Computed values

transition-state theory on r²SCAN+rVV10 gives the reaction Ru(tmm)(CO)3 → Ru(tmm)(CO)2* + CO* (Ru(tmm)(CO)3 = tricarbonyl(trimethylenemethane)ruthenium) at a full inhibitor layer of aniline (bound by aniline → C6H6N* + ½ H2; 3.4 per nm²), less one molecule per cell, on bare WC(0001), ending in W (0.88 nm² cell, gas at 10 Pa) (remark: not checked against measurements; a higher saddle may lie on the way; a spectator ligand has slipped on or left its metal; the layer has a lower form; the product can fall back, so it assumes a further step that takes 1 s; with estimated vibrations) a log10 of the net rate per site in s⁻¹ at 150 °C, ignoring competing reactions of 3.0, a log10 of the net rate per site in s⁻¹ at 250 °C, ignoring competing reactions of 2.5 and a log10 of the net rate per site in s⁻¹ at 350 °C, ignoring competing reactions of 1.7.
transition-state theory on rev-vdW-DF2//r²SCAN+rVV10 gives the reaction Ru(tmm)(CO)3 → Ru(tmm)(CO)2* + CO* (Ru(tmm)(CO)3 = tricarbonyl(trimethylenemethane)ruthenium) at a full inhibitor layer of 1-hexene (bound by BuCHCH2 → C6H11* + ½ H2; 2.7 per nm²) on clean Cu(111) (1.48 nm² surface unit cell, gas-phase pressure of 10 Pa) (remark: not checked against measurements; from a constrained structure, not a true saddle; the inhibitors move aside, over an unknown barrier; the product can fall back, so it assumes a further step that takes 1 s; the top may be a constrained point on the way into the layer; with estimated vibrations) a log10 of the net rate per site in s⁻¹ at 150 °C, ignoring competing reactions of -13.1, a log10 of the net rate per site in s⁻¹ at 250 °C, ignoring competing reactions of -13.1 and a log10 of the net rate per site in s⁻¹ at 350 °C, ignoring competing reactions of -13.1.
transition-state theory on optB88-vdW//r²SCAN+rVV10 predicts that the reaction O-H* + HfCp(OMe)3 → O-Hf(OMe)3* + CpH (HfCp(OMe)3 = (cyclopentadienyl)trimethoxohafnium) at a full inhibitor layer of aniline (bound by aniline + OH* → C6H6N* + H2O; 4.2 per nm²) on a-HfO2 (6.7 OH/nm²) (1.19 nm² surface unit cell, gas-phase pressure of 10 Pa) (remark: not checked against measurements; from a constrained structure, not a true saddle; one patch of a glass that a learned potential made; the final products' energy is unknown; with estimated vibrations) has a log10 of the net rate per site in s⁻¹ at 150 °C, ignoring competing reactions of -38.7, a log10 of the net rate per site in s⁻¹ at 250 °C, ignoring competing reactions of -32.7 and a log10 of the net rate per site in s⁻¹ at 350 °C, ignoring competing reactions of -28.6.
transition-state theory on rev-vdW-DF2//r²SCAN+rVV10 gives the reaction N-H* + Ru(EtCp)(NC4H4) → N-Ru(EtCp)* + pyrrole (Ru(EtCp)(NC4H4) = (ethylcyclopentadienyl)(pyrrolyl)ruthenium) on amorphous Si3N4 film surface with NH2 and NH site densities of 4.3 and 4.3 nm⁻², respectively (1.16 nm² surface unit cell, gas-phase pressure of 10 Pa) (remark: this method missed its lab check on sticking probabilities; an upper limit; its edge-sharing tetrahedra may be unusually reactive; one patch of a glass that a learned potential made; the slab has a lower form) a log10 of the net rate per site in s⁻¹ at 150 °C, ignoring competing reactions of -5.6, a log10 of the net rate per site in s⁻¹ at 250 °C, ignoring competing reactions of -4.8, a log10 of the net rate per site in s⁻¹ at 350 °C, ignoring competing reactions of -4.3 and a log10 of the net rate per site in s⁻¹ at 450 °C, ignoring competing reactions of -3.9.
transition-state theory on rev-vdW-DF2//r²SCAN+rVV10 predicts that the reaction [C6H5O]* + Hf(NMe2)4 → NMe2* + [C6H5O]Hf(NMe2)3* (Hf(NMe2)4 = tetrakis(dimethylamido)hafnium) at a full inhibitor layer of phenol (bound by phenol → C6H5O* + ½ H2; 2.5 per nm²), less one molecule per cell, on bare Ru(0001) (1.57 nm² cell, gas at 10 Pa) (remark: not checked against measurements; an unconfirmed saddle; with estimated vibrations) has a log10 of the net rate per site in s⁻¹ at 150 °C, ignoring competing reactions of -6.6, a log10 of the net rate per site in s⁻¹ at 250 °C, ignoring competing reactions of -6.6 and a log10 of the net rate per site in s⁻¹ at 350 °C, ignoring competing reactions of -6.6.
transition-state theory on rev-vdW-DF2//r²SCAN+rVV10 predicts that the reaction HfCp(NMe2)3 → Hf(C5H5)(NMe2)2* + NMe2* (HfCp(NMe2)3 = (cyclopentadienyl)tris(dimethylamido)hafnium) at a full inhibitor layer of 1-octanethiol (bound by OctSH → C8H17S* + ½ H2; 6.1 per nm²), less one molecule per cell, on clean W(110) (1.48 nm² surface unit cell, gas-phase pressure of 10 Pa) (remark: not checked against measurements; from a constrained structure, not a true saddle; the final products' energy is unknown; the inhibitors move aside, over an unknown barrier; with estimated vibrations) has a log10 of the net rate per site in s⁻¹ at 150 °C, ignoring competing reactions of -110.0, a log10 of the net rate per site in s⁻¹ at 250 °C, ignoring competing reactions of -90.4 and a log10 of the net rate per site in s⁻¹ at 350 °C, ignoring competing reactions of -77.0.
transition-state theory on rev-vdW-DF2//r²SCAN+rVV10 gives the reaction CCTBA → Co2(CO)6* + C6H10* (CCTBA = dicobalt hexacarbonyl tert-butylacetylene) at a full inhibitor layer of butanethiol (bound by BuSH → C4H9S* + ½ H2; 5.6 per nm²), less one molecule per cell, on pristine TiN(100) (1.78 nm² surface unit cell, gas-phase pressure of 10 Pa) (remark: not checked against measurements; a surface atom is drawn up, over an unknown barrier; from a constrained structure, not a true saddle; its electronic state is in doubt; the final products' energy is unknown; the inhibitors move aside, over an unknown barrier; the reference layer relaxed to a lower form; with estimated vibrations) a log10 of the net rate per site in s⁻¹ at 150 °C, ignoring competing reactions of -80.3, a log10 of the net rate per site in s⁻¹ at 250 °C, ignoring competing reactions of -65.4 and a log10 of the net rate per site in s⁻¹ at 350 °C, ignoring competing reactions of -55.2.
transition-state theory on r²SCAN+rVV10 gives the reaction MoCl5 → MoCl4(Cl)* + Cl* (in which the surface's Si-Cl bond parts, with what it took from the surface in brackets) on Cl-covered α-cristobalite SiO2(101) (Cl coverage 4.9 nm⁻²) (1.63 nm² surface unit cell, gas-phase pressure of 10 Pa) (remark: this method missed its lab check on sticking probabilities; the product can fall back, so it assumes a further step that takes 1 s) a log10 of the net rate per site in s⁻¹ at 150 °C, ignoring competing reactions of -14.2, a log10 of the net rate per site in s⁻¹ at 250 °C, ignoring competing reactions of -11.8, a log10 of the net rate per site in s⁻¹ at 350 °C, ignoring competing reactions of -10.6 and a log10 of the net rate per site in s⁻¹ at 450 °C, ignoring competing reactions of -10.7.
transition-state theory on rev-vdW-DF2//r²SCAN+rVV10 gives the reaction [C4H9S]* + MoO2Cl2 → Cl* + [C4H9S]MoO2Cl at a full inhibitor layer of butanethiol (bound by BuSH → C4H9S* + ½ H2; 6.5 per nm²), less one molecule per cell, on bare NiAl(110) (0.92 nm² cell, gas at 10 Pa) (remark: not checked against measurements; from a constrained structure, not a true saddle; the adsorbed precursor is ionized, so this holds only at about one per cell; the products lie above the transition state; the reference layer relaxed to a lower form; the top may be a constrained point on the way into the layer; with estimated vibrations) a log10 of the net rate per site in s⁻¹ at 250 °C, ignoring competing reactions of 2.3, a log10 of the net rate per site in s⁻¹ at 400 °C, ignoring competing reactions of 1.6 and a log10 of the net rate per site in s⁻¹ at 550 °C, ignoring competing reactions of 1.1.
transition-state theory on HSE06-D3(BJ)//r²SCAN+rVV10 gives the reaction O-H* + MoO2Cl2 → O-MoO2Cl* + HCl at a full inhibitor layer of (dimethylamino)dimethyl(3,3,3-trifluoropropyl)silane (bound by SiMe2(C2H4CF3)(NMe2) + H* → SiC5H10F3* + C2H7N; 1.8 per nm²), less one molecule per cell, on amorphous Al2O3 with 7.2 OH per nm² (1.11 nm² cell, gas at 10 Pa) (remark: not checked against measurements; one patch of a glass that a learned potential made; the slab has a lower form; with estimated vibrations) a log10 of the net rate per site in s⁻¹ at 250 °C, ignoring competing reactions of 4.1, a log10 of the net rate per site in s⁻¹ at 400 °C, ignoring competing reactions of 4.1 and a log10 of the net rate per site in s⁻¹ at 550 °C, ignoring competing reactions of 3.8.
transition-state theory on r²SCAN+rVV10 gives the reaction MoO2Cl2 → MoO2Cl2* (between the inhibitors) at a full inhibitor layer of octylphosphonic acid (bound by OctPO3H2 → PC8H18O3* + ½ H2; 5.9 per nm²), less one molecule per cell, on bare Mo(110) (1.54 nm² cell, gas at 10 Pa) (remark: not checked against measurements; a product has no bond to the surface, and might desorb; from a constrained structure, not a true saddle; other bonds change too; the reference layer relaxed to a lower form; the top may be a constrained point on the way into the layer; with estimated vibrations) a log10 of the net rate per site in s⁻¹ at 250 °C, ignoring competing reactions of -3.0, a log10 of the net rate per site in s⁻¹ at 400 °C, ignoring competing reactions of -2.5 and a log10 of the net rate per site in s⁻¹ at 550 °C, ignoring competing reactions of -2.1.
transition-state theory on optB88-vdW//r²SCAN+rVV10 gives the reaction O-H* + Ru(tmm)(CO)3 → O-Ru(CO)3(tmm·H)* (Ru(tmm)(CO)3 = tricarbonyl(trimethylenemethane)ruthenium) at a full inhibitor layer of aniline (bound by aniline + OH* → C6H6N* + H2O; 2.7 per nm²), less one molecule per cell, on amorphous MoO3 slab with a surface OH density of 4.1 per nm², modeling the native oxide on molybdenum (1.46 nm² surface unit cell, gas-phase pressure of 10 Pa) (remark: not checked against measurements; a structure isn't fully relaxed; from a constrained structure, not a true saddle; one patch of a glass that a learned potential made; the product can fall back, so it assumes a further step that takes 1 s; with estimated vibrations) a log10 of the net rate per site in s⁻¹ at 150 °C, ignoring competing reactions of -6.4, a log10 of the net rate per site in s⁻¹ at 250 °C, ignoring competing reactions of -7.6 and a log10 of the net rate per site in s⁻¹ at 350 °C, ignoring competing reactions of -8.5.